Computed values

KPt2S3 [No. 166] was studied in r²SCAN, where its E_f equals -0.8 eV per atom.